the reaction SiH(CH3)3* → SiH(CH3)2* + CH3* on Ru(0001) precovered with 9.8 O per nm², 1.02 nm² cell
functional: rev-vdW-DF2
remark: the barrier may be too high, as the path starts above the reactants' lowest state; the layer rearranges into a higher form than its reference, and a lower one may exist; DFT didn't follow the whole path
d_TS(Si-C), breaking bond: 2.14 Å
absolute value of the transition-state imaginary frequency, frozen slab: 58 1/cm
net Bader charge of the adsorbate at the transition state: 0.33 e
zero-point energy correction to the forward activation energy: 0.01 eV